Calculated properties

SOGGA predicts that Ga1 Li1 Se2 (space group I-42d, #122) has a mean electron mass of 0.23 m_e.
AM05 gives Br6 Cs1 Ir1 K1 Rb1 (space group F-43m, #216) a mean electron mass of 0.60 m_e.
DFT (PBEsol) predicts that La2 Na2 S1 Se3 (space group Cm, #8) (remark: doubtful) has a mean electron mass of 0.59 m_e.
DFT (r2SCAN) predicts that Ca3 O4 V1 (space group Cmmm, #65) (remark: not the ground state; doubtful) has a mean electron mass of 0.59 m_e.
r²SCAN+rVV10 predicts that BaSnBiTaO6 (space group Cm) has a mean electron mass of 0.67 m_e.
hybrid DFT (HSE06) gives Au1 Bi1 Cs1 Rb1 (space group Ama2, #40) a mean electron mass of 0.21 m_e.
HISS gives Ag2 Cd1 S2 Se2 Sn1 (space group C2, #5) a mean electron mass of 0.16 m_e.
vdW-DF-C09 predicts that GeHfO3 (space group R3m) has a mean electron mass of 0.70 m_e.
r²SCAN+D3(BJ)-ATM gives Lu1 Na1 O6 Sb2 (space group R3, #146) a mean electron mass of 0.48 m_e.
DFT (r2SCAN) predicts that Cs1 I2 K2 O1 Rb1 (space group I4mm, #107) has a mean electron mass of 0.36 m_e.
DFT (PBEsol) predicts that Au1 F6 Fe1 (space group R-3, #148) (remark: doubtful: the gap is so narrow that the bands may be inverted) has a mean electron mass of 1.01 m_e.
DFT (PBEsol) predicts that Ba2 Ca1 S3 (space group Immm, #71) (remark: doubtful) has a mean electron mass of 0.42 m_e.